DFT results

formula	symmetry	case	functional	remark	result	expt.
tetragonal Ge2SiN4	#141	Ga on the Ge site, 1-in-8 replacement	HSE06	-	calculated energy gap between occupied and unoccupied states 0.000 eV; largest local magnetic moment (spin contribution) 0.123 Bohr magnetons	-
Li2ScMnS4	P2/m	neutral Li-on-Mn antisite, 32-atom cell	r2SCAN	-	N(E) within ~0.4 eV of EF 0.080 states/eV per atom; spin polarisation near the Fermi level 73.43 %; total spin moment ms of the cell 10 Bohr magnetons; largest local magnetic moment (spin contribution) 3.825 Bohr magnetons	-
gamma-H4NBr	-	-	LDA	-	G_VRH 13.65 GPa; Young's modulus E in the Hill approximation 33.80 GPa; single-crystal elastic constant C11 43.00 GPa; single-crystal elastic constant C12 15.78 GPa; single-crystal elastic constant C13 11.89 GPa; single-crystal elastic constant C33 31.49 GPa	-
trigonal TiSnS2Se2	#156	neutral Ti vacancy (site 2 of 2), supercell size: 48 atoms	HSE06+D3(BJ)	doubtful: the cell, or its vacuum, may be too small for this result	calculated maximum gap around the Fermi energy 0.510 eV; calculated energy gap between occupied and unoccupied states 0.510 eV	-
tetragonal KRbLi2Te2	#99	-	HSE06	-	V/N 31.3 Å3/atom	-
6R-TaS2	-	-	r²SCAN+rVV10	-	lattice constant a 3.343 Å; lattice parameter c 35.98 Å	a = 3.34 Å (6R)
hexagonal Pt2Ni12Si7	#174	neutral Pt vacancy (site 2 of 2), 42 atoms per supercell, pure elements as reference	MACE-MPA-0 (machine-learned potential)	-	formation enthalpy 1.16 eV	-
tetragonal BeHgS2	#115	Ag on the Hg site, 1-in-8 replacement	HSE06	doubtful: it includes the strain energy of another functional's geometry	substitutional energy 1.03 eV	-
double perovskite Sr2YTaO6	-	-	r2SCAN	-	formation energy -3.47 eV/atom	-
tetragonal MoAlSb	#107	-	r2SCAN	-	V/N 17.1 Å3/atom	-
CrCo4	I4/m	(001) surface, 5.2 Å film	PBEsol	doubtful	specific surface energy 3.20 J/m²	-
wurtz-stannite Ag2CdGeS4	-	As on the S site (site 2 of 3), 1-in-16 replacement	PBEsol	doubtful: the moment doesn't fit the electron count, so bands are partly filled on this k-mesh	total spin moment ms of the cell 0.778 Bohr magnetons; largest local magnetic moment (spin contribution) 0.187 Bohr magnetons	-
orthorhombic Nb4Co2Ag	#65	-	PBEsol	-	N(E) within ~0.4 eV of EF 1.036 states/eV per atom; G_VRH 99.61 GPa; Young's modulus E in the Hill approximation 258.0 GPa; maximum zone-centre vibrational frequency of the computational cell 336.1 cm-1; mixing enthalpy with respect to P6/mmm Nb4Co3 and P6/mmm Nb4Ag3 66.16 meV per atom; νH 0.295	-
orthorhombic RhAsS	#29	(010)-oriented surface, slab thickness = 11.5 Å	HSE06	-	calculated electronic band gap 0.82 eV	bulk RhAsS (phase not stated): band gap 1.2 eV
Y2CI2	R-3m	neutral Y vacancy, 35-atom cell	LDA	doubtful: the moment doesn't fit the electron count, so bands are partly filled on this k-mesh	calculated maximum gap around the Fermi energy 0.524 eV; calculated energy gap between occupied and unoccupied states 0.000 eV	-
rhombohedral Nb3W	#166	neutral W vacancy, supercell size: 32 atoms	HSE03	-	N(E) within ~0.4 eV of EF 0.986 states/eV per atom	-